Simulation summary

r2SCAN+rVV10 gives Zn₄S₃Te (space group Pmm2) a V/N of 21.8 Å³/atom.

SOGGA predicts that CdB₂C₂ (space group Pnnm) has a formation enthalpy of 0.34 eV atom⁻¹.

r2SCAN predicts that KTl2NbSe4 (space group I-42m) has a V/N of 31.8 Å³/atom.

MACE-MPA-0 (machine-learned potential) predicts that MgHg3S2SeTe (space group Cm) has a polycrystalline shear modulus in the Voigt-Reuss-Hill approximation of 13.10 GPa, an E_VRH of 34.98 GPa, a maximum zone-centre phonon frequency ω_max of the modelled cell of 296.2 1/cm, an energy relative to the composition-weighted average of Hg₄S₂SeTe and Mg₄S₂SeTe in their Cm forms of 9.278 meV per atom, a Poisson's ratio (Hill) of 0.335 and an isotropic aggregate VP of 2.889 km/s.